Formula  Symmetry  System  Functional  Remark  Result
ordered Hf0.5Zr0.5  P-6m2  point defect Nb(Zr), +2% (0001) epitaxial strain, dopant fraction 1/18  DFT-PBEsol  -  near-Fermi-level density of states (DOS, window half-width ≈ 0.4 eV) 1.003 states/eV per atom
Co5Pd  Cm  -  DFT-r2SCAN  -  near-Fermi-level density of states (DOS, window half-width ≈ 0.4 eV) 0.805 states/eV per atom; spin polarization ratio near the Fermi energy -66.92 %; largest on-site spin moment 1.971 Bohr magnetons
Ta3Fe  Fm-3m  -  DFT-PBEsol  -  near-Fermi-level density of states (DOS, window half-width ≈ 0.4 eV) 0.812 states/eV per atom; Hill-averaged shear modulus GH 76.23 GPa; E_Hill 205.5 GPa; Voigt-Reuss-Hill Poisson ratio ν_VRH 0.348; longitudinal sound velocity vl (polycrystalline) 4.532 km/s; aggregate shear-wave velocity VS 2.187 km/s
TiPtSe4  P-3m1  -  GFN1-xTB (tight binding)  doubtful: it relaxed to a cell whose proportions differ from the given one's by over 8%  near-Fermi-level density of states (DOS, window half-width ≈ 0.4 eV) 0.942 states/eV per atom
Nb2CN  Imm2  point defect B(C), 25% B substitution  LAK  -  near-Fermi-level density of states (DOS, window half-width ≈ 0.4 eV) 0.562 states/eV per atom
ordered Ta0.5Nb0.5WS4  P1  point defect Sc(W) (site 2 of 2), 1 of 4 replaced  DFT (LDA)  -  near-Fermi-level density of states (DOS, window half-width ≈ 0.4 eV) 0.465 states/eV per atom
Sr2ZrRuO6  I4/m  -  LAK  -  near-Fermi-level density of states (DOS, window half-width ≈ 0.4 eV) 0.236 states/eV per atom; spin polarization ratio near the Fermi energy -99.90 %; largest on-site spin moment 1.512 Bohr magnetons
TaMoS3Se  P3m1  -  DFT-r2SCAN  -  near-Fermi-level density of states (DOS, window half-width ≈ 0.4 eV) 0.340 states/eV per atom